Relaxed structures from a DFT study of an O vacancy near the interface of SiO2 on Si0.75Ge0.25(001) strained to Si

They can include metastable forms and reference structures, such as a clean host or a free molecule. Learned potentials proposed many of the starting structures, and made any amorphous part.

A reaction's end (Ge20H9NO68Si113), relaxed in r2SCAN:
211
Lattice="10.8886 0 0 0 10.8886 0 0.5327 0.1803 30.2467" pbc="T T T"
O 2.763 8.187 0.12
O 8.271 2.702 0.238
Si 4.399 4.097 0.595
Si 1.599 7.089 0.552
Si 3.882 9.307 0.608
Si 1.261 1.284 0.685
Si 7.425 7.378 0.745
Si 9.112 9.11 0.737
Si 7.208 1.552 0.764
Si 9.383 3.79 0.796
Si 2.787 5.403 1.794
Si 5.545 8.201 1.918
Si 2.789 0.032 1.959
Si 5.648 2.761 2.05
Si 8.283 5.523 1.962
Si 0.065 8.195 1.951
Si 10.899 2.62 2.131
Si 8.264 10.846 2.094
Si 4.172 6.764 3.229
Si 4.185 1.391 3.317
Si 1.48 4.064 3.284
Si 1.44 9.543 3.332
Si 6.969 4.144 3.391
Si 9.674 6.798 3.365
Si 6.822 9.54 3.396
Si 9.595 1.286 3.497
Si 2.849 8.162 4.638
Si 2.848 2.754 4.694
Ge 0.125 5.403 4.741
Ge 5.503 5.443 4.73
Si 8.272 8.179 4.701
Si 8.291 2.753 4.77
Ge 0.1 10.822 4.825
Ge 5.486 10.902 4.782
Ge 1.501 1.386 6.143
Si 4.169 4.069 6.146
Ge 1.52 6.823 6.119
Ge 6.924 6.828 6.138
Si 4.136 9.486 6.132
Ge 6.915 1.401 6.167
Si 9.649 4.052 6.169
Si 9.591 9.472 6.179
Si 5.534 2.749 7.543
Si 2.854 5.438 7.537
Si 8.291 5.42 7.516
Si 10.99 8.147 7.522
Si 5.529 8.183 7.525
Si 2.83 10.863 7.526
Si 8.278 10.878 7.543
Si 11.001 2.717 7.553
Si 4.176 1.368 8.868
Si 9.628 1.359 8.917
Si 1.504 4.058 8.893
Si 6.941 4.071 8.9
Si 4.195 6.817 8.911
Si 9.643 6.782 8.878
Si 1.467 9.503 8.887
Si 6.906 9.524 8.894
Si 8.289 8.152 10.221
Si 2.876 2.727 10.271
Si 8.293 2.734 10.299
Ge 5.568 5.426 10.297
Ge 10.999 5.396 10.274
Si 2.845 8.19 10.279
Ge 10.987 10.85 10.3
Ge 5.517 10.899 10.273
Ge 1.534 1.357 11.686
Ge 6.887 1.398 11.714
Si 4.217 4.049 11.703
Si 9.656 4.053 11.711
Ge 1.516 6.779 11.682
Ge 6.976 6.82 11.705
Si 9.591 9.458 11.653
Si 4.164 9.553 11.693
Si 10.94 8.094 13.016
Si 5.56 8.226 13.013
Si 8.22 10.804 13.002
Si 11.047 2.709 13.056
Si 2.921 5.42 13.081
Si 8.338 5.421 13.107
Si 2.862 10.893 13.149
Si 5.534 2.762 13.179
Si 9.613 1.273 14.251
Si 1.427 9.416 14.33
Si 1.571 4.043 14.423
Si 4.286 6.869 14.395
Si 6.98 4.121 14.513
Si 9.655 6.791 14.511
Si 6.879 9.51 14.461
Si 4.188 1.396 14.593
Si 10.905 10.745 15.594
Si 8.379 2.634 15.701
Si 2.812 8.136 15.716
Ge 11.102 5.399 15.826
Si 8.284 8.201 15.832
Ge 5.8 5.728 15.876
Si 3.043 2.966 15.975
Ge 5.577 10.891 15.956
O 1.076 0.893 16.301
Si 10.07 3.616 16.985
Si 4.24 4.592 17.12
Si 1.829 6.551 17.14
Si 3.968 9.547 17.148
Si 9.43 9.752 17.107
Si 7.314 1.16 17.174
Si 0.807 2.007 17.447
O 2.316 2.622 17.468
Ge 7.005 7.138 17.569
O 3.051 5.595 17.678
O 8.385 10.902 17.676
H 3.039 10.462 17.871
H 9.621 3.999 18.336
O 5.068 4 18.396
O 10.014 8.959 18.422
O 6.857 2.038 18.476
O 1.121 7.196 18.456
Si 5.391 8.509 18.655
O 11.193 1.198 18.762
Si 6.362 3.418 19.166
Si 10.678 7.702 19.207
O 7.586 4.487 19.285
O 9.633 6.457 19.344
O 5.943 9.868 19.431
Si 8.058 6.034 19.551
O 4.947 7.494 19.887
Si 10.971 1.37 20.35
O 5.866 3.073 20.648
O 11.164 8.264 20.65
O 0.739 2.776 20.741
O 9.392 1.411 20.779
Si 5.668 10.474 20.906
O 4.594 0.784 20.981
O 0.755 10.945 21.048
O 3.282 3.03 21.243
O 7.82 6.308 21.159
O 7.061 0.193 21.436
Si 4.7 2.332 21.472
O 1.682 5.116 21.504
Si 4.739 7.687 21.49
Si 10.971 9.567 21.586
O 9.365 9.854 21.628
Si 1.805 3.496 21.709
Si 8.61 0.401 21.771
O 3.188 7.371 21.809
O 5.118 9.245 21.83
O 5.677 6.76 22.428
H 7.978 8.581 22.436
Si 2.373 6.169 22.522
Si 7.152 6.039 22.667
O 6.955 4.433 22.907
O 5.169 2.435 23.02
O 0.646 9.25 23.058
O 1.41 3 23.193
O 8.686 0.869 23.313
O 3.446 5.26 23.328
H 6.63 8.847 23.336
N 7.636 8.711 23.383
O 1.318 6.767 23.573
H 8.04 9.578 23.711
Si 6.147 3.411 23.872
H 1.835 3.367 23.976
Si 0.459 8.024 24.114
O 9.812 7.6 24.167
Si 8.293 7.159 24.596
O 7.133 2.47 24.737
Si 8.064 1.157 24.782
O 5.264 4.293 24.9
Si 3.878 5.109 24.868
O 7.207 10.73 25.24
O 2.673 4.242 25.526
O 4.048 6.572 25.514
O 8.619 5.792 25.566
O 0.994 8.493 25.558
O 9.324 1.421 25.748
H 2.597 10.436 25.834
O 7.794 8.184 25.867
O 5.332 8.869 26.019
Si 6.848 9.455 26.218
O 0.722 2.706 26.4
Si 1.929 9.355 26.567
Si 4.433 7.661 26.653
Si 2.006 3.579 26.844
Si 10.107 2.278 26.871
O 9.278 3.649 27.13
Si 8.902 5.248 27.056
O 3.064 8.346 27.188
O 3.118 2.628 27.528
O 5.293 4.148 27.622
O 0.996 10.008 27.719
O 6.922 10.102 27.71
O 1.612 4.78 27.84
O 10.159 6.045 27.762
O 5.259 6.835 27.79
O 5.373 1.426 27.927
O 7.56 5.462 27.948
O 10.283 1.253 28.126
Si 4.574 2.81 28.208
Si 5.991 5.466 28.29
Si 6.123 0.209 28.716
Si 11.385 5.563 28.713
Si 10.965 10.81 28.779
O 9.87 9.787 29.41
O 1.282 6.764 29.473
O 5.031 10.203 29.513
H 7.693 7.311 29.556
O 7.17 0.917 29.715
O 4.43 3.097 29.8
O 10.781 4.511 29.775
O 5.782 5.343 29.905
H 2.345 2.418 29.965
O 0.955 0.357 30.06

A reaction's end (Ge20H9NO68Si113), relaxed in r2SCAN:
211
Lattice="10.8886 0 0 0 10.8886 0 0.5327 0.1803 30.2467" pbc="T T T"
O 2.865 8.226 0.187
O 8.394 2.756 0.279
Si 1.315 1.275 0.734
Si 4.41 4.16 0.698
Si 1.714 7.138 0.659
Si 9.175 9.135 0.74
Si 3.971 9.355 0.677
Si 7.284 1.651 0.813
Si 7.491 7.399 0.757
Si 9.537 3.781 0.894
Si 2.832 5.443 1.909
Si 2.853 0.057 2.012
Si 8.377 5.548 1.962
Si 0.122 8.241 1.982
Si 5.621 8.215 1.953
Si 5.711 2.824 2.099
Si 8.309 10.876 2.091
Si 0.087 2.577 2.236
Si 4.246 1.429 3.345
Si 1.524 4.074 3.349
Si 4.24 6.8 3.286
Si 7.046 4.194 3.416
Si 9.731 6.832 3.383
Si 1.492 9.573 3.372
Si 6.881 9.569 3.41
Si 9.624 1.269 3.551
Si 2.902 2.771 4.73
Si 2.89 8.183 4.669
Si 8.319 8.202 4.711
Ge 5.53 0.03 4.792
Si 8.328 2.766 4.79
Ge 0.152 5.418 4.766
Ge 5.566 5.469 4.761
Ge 0.139 10.821 4.868
Ge 1.552 6.835 6.131
Si 4.172 9.512 6.143
Ge 1.537 1.405 6.155
Ge 6.945 1.416 6.177
Si 4.217 4.089 6.16
Si 9.678 4.067 6.183
Ge 6.967 6.861 6.151
Si 9.623 9.475 6.202
Si 5.557 2.754 7.546
Si 2.88 5.445 7.536
Si 8.312 5.435 7.515
Si 11.012 8.144 7.53
Si 5.555 8.201 7.526
Si 2.854 10.876 7.528
Si 8.3 10.885 7.542
Si 0.139 2.728 7.554
Si 4.191 1.38 8.865
Si 9.647 1.366 8.902
Si 1.523 4.066 8.886
Si 6.957 4.082 8.881
Si 4.213 6.829 8.894
Si 9.654 6.786 8.877
Si 1.484 9.51 8.87
Si 6.923 9.536 8.89
Si 2.848 8.19 10.249
Si 8.293 8.154 10.211
Si 2.881 2.728 10.262
Si 8.3 2.738 10.264
Ge 5.572 5.425 10.265
Ge 10.997 5.388 10.253
Ge 10.996 10.847 10.273
Ge 5.524 10.903 10.257
Ge 1.506 6.779 11.636
Si 9.599 9.465 11.626
Ge 1.525 1.353 11.659
Ge 6.895 1.412 11.673
Si 9.649 4.043 11.68
Si 4.221 4.058 11.672
Ge 6.966 6.81 11.672
Si 4.155 9.555 11.652
Si 11.018 2.689 13.022
Si 2.889 5.414 13.025
Si 10.934 8.081 12.975
Si 5.528 8.205 12.954
Si 8.226 10.824 12.953
Si 5.537 2.764 13.132
Si 8.318 5.401 13.065
Si 2.844 10.878 13.105
Si 9.591 1.277 14.252
Si 4.214 6.873 14.329
Si 1.408 9.403 14.29
Si 6.867 9.505 14.343
Si 1.538 4.028 14.357
Si 9.639 6.766 14.447
Si 4.176 1.392 14.51
Si 6.965 4.109 14.483
Si 10.882 10.71 15.561
Si 8.357 2.635 15.715
Si 2.775 8.138 15.702
Si 8.252 8.199 15.704
Ge 11.077 5.374 15.764
Ge 5.706 5.714 15.762
Ge 5.564 10.864 15.824
Si 3.01 2.941 15.88
O 1.082 0.803 16.297
Si 10.107 3.574 16.955
Si 4.163 4.573 17.022
Si 9.391 9.695 17.042
Si 7.263 1.078 17.085
Si 1.768 6.534 17.1
Si 3.956 9.599 17.069
Ge 6.877 7.172 17.337
Si 0.826 1.955 17.406
O 2.331 2.576 17.389
O 2.99 5.569 17.615
O 8.348 10.845 17.598
H 3.046 10.55 17.764
O 4.951 3.89 18.268
O 6.663 1.847 18.388
H 9.832 3.967 18.35
O 1.014 7.107 18.425
O 9.94 8.89 18.362
O 7.58 4.296 18.644
Si 5.35 8.564 18.584
O 11.218 1.206 18.753
Si 6.305 3.326 18.938
Si 7.895 5.868 19.035
Si 10.539 7.593 19.138
O 9.459 6.367 19.175
O 5.998 9.845 19.414
O 4.73 7.58 19.745
Si 10.96 1.236 20.343
O 5.954 3.165 20.498
O 7.163 5.963 20.452
O 10.965 8.087 20.624
O 9.372 1.234 20.731
O 4.685 0.87 20.876
O 0.762 2.581 20.884
Si 5.661 10.473 20.878
O 0.688 10.735 20.931
O 3.345 3.078 21.111
Si 4.791 2.421 21.339
Si 4.608 7.739 21.361
O 7.037 10.988 21.537
O 1.639 4.995 21.604
Si 10.879 9.408 21.557
Si 1.878 3.377 21.73
O 4.918 9.3 21.726
Si 8.601 0.29 21.815
O 3.092 7.318 21.763
O 9.3 9.719 21.775
Si 7.123 6.097 22.09
O 5.665 6.86 22.208
H 8.41 6.761 22.278
Si 2.337 6.116 22.542
O 7.035 4.604 22.776
O 5.251 2.591 22.887
O 0.693 9.143 22.984
O 1.699 2.824 23.238
O 8.785 0.928 23.284
O 3.489 5.319 23.357
O 1.269 6.69 23.612
Si 6.253 3.551 23.724
H 2.132 3.263 23.976
Si 0.531 8.029 24.139
H 6.545 7.708 24.179
N 7.175 6.945 24.386
O 9.845 7.745 24.358
O 7.237 2.598 24.583
Si 8.134 1.259 24.717
O 5.401 4.399 24.829
H 6.628 6.219 24.833
Si 3.986 5.176 24.874
O 7.262 10.858 25.219
Si 8.591 7.33 25.275
O 4.2 6.637 25.531
O 1.186 8.526 25.525
O 2.823 4.287 25.577
O 9.339 1.565 25.748
H 2.658 10.561 25.847
O 8.973 5.933 26.001
O 5.615 8.873 26.045
O 8.234 8.593 26.254
Si 7.019 9.676 26.311
O 0.763 2.788 26.353
Si 2.066 9.421 26.555
Si 4.613 7.737 26.655
Si 2.019 3.677 26.84
Si 10.191 2.303 26.895
O 3.265 8.478 27.154
O 9.409 3.65 27.371
Si 9.004 5.218 27.443
O 3.041 2.729 27.653
O 5.205 4.251 27.686
O 1.544 4.92 27.746
O 1.113 9.969 27.745
O 5.38 6.914 27.831
O 6.959 10.36 27.765
O 5.299 1.537 28.006
O 10.414 1.217 28.081
O 7.544 5.361 28.098
Si 4.506 2.912 28.3
O 10.098 6.056 28.309
Si 5.973 5.51 28.388
Si 6.117 0.375 28.796
Si 11.071 10.791 28.782
Si 0.627 5.556 28.911
O 9.953 9.79 29.409
O 1.473 6.758 29.566
H 7.718 7.357 29.573
O 5.1 10.291 29.594
O 7.169 1.117 29.752
O 4.409 3.188 29.892
H 2.375 2.438 30.038
O 11.136 4.403 29.972
O 5.741 5.433 29.993
O 1.032 0.354 30.076

A reaction's end (Ge20H9NO68Si113), relaxed in r2SCAN:
211
Lattice="10.8886 0 0 0 10.8886 0 0.5327 0.1803 30.2467" pbc="T T T"
O 2.796 8.18 0.111
O 8.286 2.691 0.241
Si 4.39 4.091 0.589
Si 1.629 7.089 0.552
Si 3.93 9.296 0.578
Si 1.27 1.271 0.678
Si 7.222 1.528 0.738
Si 9.127 9.094 0.743
Si 9.382 3.778 0.831
Si 7.441 7.363 0.761
Si 2.797 5.398 1.805
Si 2.822 0.026 1.93
Si 5.562 8.192 1.927
Si 5.659 2.748 2.026
Si 8.288 5.511 1.989
Si 0.086 8.187 1.95
Si 10.916 2.604 2.139
Si 8.274 10.836 2.091
Si 4.186 6.757 3.237
Si 4.2 1.385 3.308
Si 1.489 4.058 3.293
Si 1.467 9.542 3.319
Si 6.968 4.126 3.395
Si 9.692 6.794 3.372
Si 6.837 9.534 3.402
Si 9.605 1.273 3.5
Si 2.864 8.16 4.64
Si 2.864 2.748 4.694
Ge 5.513 5.434 4.738
Si 8.29 8.176 4.707
Si 8.303 2.744 4.773
Ge 0.138 5.398 4.752
Ge 0.121 10.813 4.821
Ge 5.499 10.901 4.783
Ge 1.515 1.382 6.144
Ge 1.535 6.823 6.126
Ge 6.938 6.823 6.14
Si 4.15 9.485 6.137
Ge 6.928 1.396 6.174
Si 9.659 4.047 6.175
Si 4.179 4.063 6.154
Si 9.61 9.47 6.184
Si 2.868 5.437 7.545
Si 8.304 5.419 7.523
Si 11.006 8.146 7.531
Si 5.545 8.182 7.53
Si 2.844 10.863 7.532
Si 8.296 10.877 7.548
Si 5.548 2.748 7.551
Si 11.016 2.715 7.559
Si 4.189 1.369 8.877
Si 9.643 1.359 8.926
Si 1.516 4.058 8.901
Si 6.954 4.072 8.909
Si 4.21 6.818 8.919
Si 9.656 6.782 8.886
Si 1.482 9.504 8.896
Si 6.922 9.523 8.9
Si 8.305 8.154 10.232
Si 2.892 2.731 10.282
Si 8.309 2.738 10.308
Ge 5.582 5.43 10.309
Ge 11.013 5.397 10.284
Si 2.86 8.193 10.289
Ge 5.533 10.901 10.28
Ge 11.003 10.852 10.312
Ge 1.549 1.362 11.698
Ge 6.901 1.404 11.722
Si 4.231 4.055 11.716
Si 9.67 4.057 11.723
Ge 1.528 6.782 11.693
Ge 6.99 6.826 11.718
Si 9.607 9.461 11.666
Si 4.18 9.558 11.703
Si 10.956 8.097 13.033
Si 5.576 8.234 13.028
Si 8.234 10.812 13.012
Si 11.062 2.716 13.07
Si 2.934 5.427 13.095
Si 8.354 5.429 13.121
Si 5.551 2.77 13.192
Si 2.878 10.899 13.161
Si 9.627 1.279 14.263
Si 1.444 9.421 14.345
Si 1.583 4.051 14.441
Si 4.297 6.88 14.408
Si 6.997 4.131 14.529
Si 9.669 6.795 14.532
Si 6.895 9.523 14.475
Si 4.205 1.406 14.605
Si 10.922 10.752 15.605
Si 8.401 2.644 15.715
Si 2.831 8.15 15.739
Si 8.3 8.218 15.848
Ge 11.117 5.404 15.852
Ge 5.81 5.742 15.888
Si 3.058 2.974 15.99
Ge 5.595 10.906 15.973
O 1.096 0.906 16.299
Si 10.093 3.612 17.012
Si 4.25 4.605 17.133
Si 9.45 9.767 17.128
Si 7.333 1.177 17.191
Si 1.842 6.566 17.163
Si 3.98 9.574 17.169
Si 0.832 1.998 17.468
O 2.338 2.621 17.484
Ge 6.994 7.177 17.574
O 3.062 5.606 17.697
O 8.403 10.917 17.689
H 3.041 10.497 17.868
O 5.086 4.014 18.404
H 9.64 3.994 18.362
O 10.03 8.979 18.449
O 6.885 2.066 18.489
O 1.134 7.214 18.481
Si 5.396 8.546 18.69
O 0.347 1.161 18.772
Si 6.393 3.453 19.166
Si 10.682 7.709 19.225
O 7.611 4.53 19.27
O 9.637 6.462 19.326
Si 8.056 6.082 19.537
O 5.977 9.885 19.475
O 4.937 7.525 19.909
Si 10.976 1.297 20.359
O 5.931 3.148 20.666
O 11.126 8.224 20.695
O 9.388 1.285 20.75
O 0.735 2.705 20.783
O 4.67 0.852 20.976
Si 5.674 10.484 20.953
O 7.816 6.373 21.146
O 0.744 10.87 21.063
O 3.328 3.04 21.2
Si 4.763 2.39 21.474
Si 4.683 7.747 21.505
O 7.071 11.004 21.548
O 1.65 5.034 21.561
Si 1.851 3.408 21.729
Si 10.962 9.514 21.655
Si 8.625 0.337 21.836
O 3.149 7.325 21.793
O 4.976 9.311 21.829
O 9.367 9.786 21.835
Si 2.383 6.105 22.532
O 5.673 6.892 22.462
H 9.632 3.696 22.622
Si 7.143 6.218 22.646
O 5.239 2.531 23.015
O 6.972 4.626 22.999
O 0.734 9.195 23.09
O 1.674 2.884 23.239
O 8.751 1.026 23.286
H 10.399 4.987 23.26
O 3.509 5.258 23.319
N 10.076 4.046 23.463
H 0.789 3.137 23.599
O 1.32 6.689 23.599
Si 6.178 3.517 23.893
O 9.84 7.573 24.142
Si 0.511 7.98 24.136
H 9.344 4.137 24.157
Si 8.074 1.216 24.736
O 7.215 2.59 24.72
Si 8.386 7.088 24.658
Si 3.876 5.13 24.877
O 5.268 4.319 24.954
O 7.144 10.81 25.088
O 4.069 6.622 25.465
O 2.676 4.355 25.604
O 8.625 5.778 25.634
O 7.801 8.306 25.605
O 1.003 8.418 25.601
O 9.297 1.399 25.775
H 2.566 10.405 25.804
O 5.339 8.893 25.98
Si 6.829 9.54 26.062
O 0.724 2.698 26.382
Si 4.462 7.676 26.621
Si 1.941 9.326 26.576
Si 2.012 3.573 26.832
Si 10.125 2.248 26.872
Si 8.921 5.21 27.135
O 9.291 3.621 27.154
O 3.103 8.353 27.198
O 3.132 2.608 27.494
O 5.312 4.133 27.631
O 6.963 10.151 27.576
O 5.304 6.834 27.739
O 1.014 9.977 27.733
O 10.177 6.029 27.788
O 5.379 1.417 27.933
O 1.599 4.706 27.904
O 7.572 5.441 27.992
O 10.316 1.23 28.129
Si 4.572 2.798 28.2
Si 5.987 5.461 28.291
Si 6.172 0.192 28.661
Si 0.518 5.545 28.749
Si 10.98 10.783 28.788
O 9.877 9.763 29.412
O 1.317 6.758 29.47
O 5.122 10.14 29.472
H 7.703 7.298 29.573
O 7.222 0.892 29.668
O 4.411 3.097 29.791
O 10.77 4.538 29.827
H 2.322 2.4 29.934
O 5.749 5.36 29.901
O 0.958 0.326 30.079

A reaction's end (Ge20H9NO68Si113), relaxed in r2SCAN:
211
Lattice="10.8886 0 0 0 10.8886 0 0.5327 0.1803 30.2467" pbc="T T T"
O 2.817 8.23 0.197
O 8.336 2.758 0.294
Si 1.292 1.294 0.738
Si 4.391 4.15 0.727
Si 1.665 7.139 0.654
Si 9.158 9.143 0.743
Si 3.923 9.36 0.682
Si 7.244 1.646 0.844
Si 7.465 7.413 0.763
Si 9.471 3.804 0.885
Si 2.8 5.447 1.904
Si 2.819 0.066 2.025
Si 8.331 5.559 1.98
Si 0.091 8.241 1.998
Si 5.588 8.226 1.95
Si 5.678 2.815 2.136
Si 8.291 10.878 2.103
Si 0.047 2.603 2.216
Si 1.495 4.077 3.347
Si 4.209 6.805 3.284
Si 4.215 1.421 3.369
Si 7.012 4.199 3.436
Si 9.7 6.831 3.395
Si 1.462 9.577 3.382
Si 6.856 9.569 3.414
Si 9.604 1.285 3.549
Si 2.869 2.773 4.738
Si 2.865 8.187 4.675
Si 8.29 8.203 4.721
Si 8.305 2.771 4.799
Ge 0.128 5.418 4.773
Ge 5.53 5.476 4.77
Ge 5.509 10.913 4.805
Ge 0.111 10.832 4.872
Ge 1.529 6.836 6.136
Ge 1.513 1.405 6.166
Ge 6.924 1.415 6.185
Si 4.188 4.09 6.167
Si 9.657 4.067 6.194
Ge 6.941 6.86 6.16
Si 4.151 9.507 6.154
Si 9.598 9.48 6.205
Si 2.856 5.445 7.545
Si 8.289 5.434 7.522
Si 10.989 8.146 7.532
Si 5.534 8.197 7.539
Si 2.834 10.875 7.536
Si 11.005 2.726 7.566
Si 5.534 2.754 7.551
Si 8.279 10.885 7.552
Si 4.172 1.377 8.873
Si 9.628 1.362 8.912
Si 1.504 4.063 8.896
Si 6.937 4.078 8.887
Si 4.194 6.823 8.905
Si 9.635 6.786 8.881
Si 1.464 9.507 8.876
Si 6.904 9.533 8.9
Si 8.277 8.151 10.221
Si 2.863 2.724 10.271
Si 8.281 2.735 10.272
Ge 5.554 5.418 10.275
Ge 10.978 5.387 10.259
Si 2.83 8.187 10.255
Ge 10.979 10.843 10.282
Ge 5.507 10.9 10.265
Ge 1.493 6.774 11.641
Si 9.586 9.46 11.638
Ge 1.511 1.346 11.669
Ge 6.882 1.405 11.681
Si 4.208 4.048 11.683
Si 9.634 4.038 11.685
Ge 6.952 6.802 11.679
Si 4.141 9.548 11.658
Si 11.004 2.684 13.028
Si 2.876 5.409 13.029
Si 10.927 8.076 12.984
Si 5.514 8.197 12.96
Si 8.213 10.819 12.965
Si 5.524 2.749 13.143
Si 8.306 5.392 13.071
Si 2.832 10.87 13.114
Si 9.582 1.271 14.264
Si 4.202 6.864 14.336
Si 1.403 9.395 14.304
Si 1.531 4.02 14.359
Si 9.633 6.757 14.448
Si 6.851 9.498 14.351
Si 4.167 1.372 14.525
Si 6.956 4.096 14.488
Si 10.877 10.706 15.571
Si 8.342 2.623 15.728
Si 2.771 8.129 15.717
Si 8.245 8.191 15.7
Ge 11.069 5.365 15.766
Ge 5.695 5.699 15.762
Ge 5.547 10.838 15.849
Si 3.006 2.935 15.881
O 1.075 0.785 16.326
Si 10.099 3.565 16.956
Si 4.161 4.558 17.032
Si 9.382 9.685 17.038
Si 7.25 1.06 17.098
Si 1.766 6.516 17.103
Si 3.96 9.558 17.116
Ge 6.876 7.152 17.323
Si 0.824 1.956 17.416
O 2.327 2.578 17.39
O 2.988 5.555 17.624
O 8.344 10.833 17.607
H 3.048 10.507 17.813
O 4.948 3.877 18.282
O 6.646 1.818 18.407
H 9.832 3.965 18.351
O 1.013 7.089 18.431
O 9.938 8.874 18.353
Si 5.377 8.525 18.63
O 7.575 4.256 18.667
O 0.344 1.238 18.782
Si 6.29 3.295 18.959
Si 7.897 5.837 18.998
Si 10.536 7.581 19.129
O 9.452 6.355 19.182
O 6.026 9.825 19.425
O 4.83 7.543 19.827
Si 10.977 1.259 20.371
O 7.138 5.973 20.409
O 5.936 3.136 20.522
O 10.947 8.075 20.624
O 9.391 1.257 20.753
O 4.669 0.831 20.853
O 0.768 2.603 20.93
Si 5.689 10.467 20.884
O 0.694 10.739 20.931
O 3.344 3.059 21.138
Si 4.776 2.37 21.359
Si 4.738 7.721 21.449
O 7.051 0.157 21.515
Si 10.879 9.412 21.547
O 1.689 5.014 21.682
O 9.294 9.714 21.737
Si 8.613 0.295 21.814
Si 1.894 3.387 21.781
O 3.218 7.301 21.835
O 5.011 9.291 21.775
H 9.28 6.907 21.93
Si 7.13 5.904 22.027
O 5.83 6.868 22.305
N 8.689 6.331 22.505
Si 2.431 6.121 22.611
O 6.888 4.502 22.808
O 5.212 2.469 22.918
O 0.682 9.137 22.967
H 9.224 5.695 23.072
O 8.812 0.882 23.298
O 1.71 2.829 23.284
O 3.575 5.302 23.409
O 1.376 6.739 23.672
Si 6.182 3.433 23.79
H 2.125 3.272 24.031
Si 0.698 8.112 24.21
H 7.543 7.521 24.38
O 7.226 2.505 24.6
Si 8.156 1.192 24.734
O 10.094 7.813 24.708
O 5.354 4.238 24.927
Si 4.018 5.132 24.945
O 7.319 10.78 25.245
Si 8.65 7.451 25.32
O 1.529 8.749 25.422
O 2.783 4.292 25.589
O 4.239 6.573 25.627
O 9.371 1.525 25.741
O 8.739 5.929 25.92
O 5.675 8.802 26.053
H 2.923 10.721 26.161
O 0.768 2.78 26.375
Si 7.044 9.634 26.367
O 8.277 8.579 26.45
Si 4.675 7.7 26.71
Si 2.244 9.517 26.652
Si 10.191 2.292 26.889
Si 2.02 3.669 26.866
O 3.357 8.474 27.25
O 9.387 3.652 27.288
Si 8.963 5.219 27.358
O 3.054 2.721 27.658
O 5.212 4.263 27.73
O 1.578 4.9 27.801
O 1.137 9.962 27.758
O 6.918 10.362 27.794
O 5.448 6.911 27.904
O 5.303 1.552 28.02
O 10.412 1.216 28.089
O 10.126 6.081 28.11
O 7.583 5.314 28.179
Si 4.508 2.92 28.322
Si 6.011 5.495 28.444
Si 6.08 0.374 28.819
Si 11.079 10.787 28.784
Si 0.581 5.582 28.866
O 9.959 9.787 29.414
O 1.395 6.784 29.566
H 7.712 7.358 29.577
O 5.035 10.305 29.599
O 7.125 1.091 29.8
O 4.394 3.183 29.916
O 10.999 4.46 29.924
H 2.349 2.458 30.04
O 5.764 5.409 30.048
O 1.031 0.358 30.082
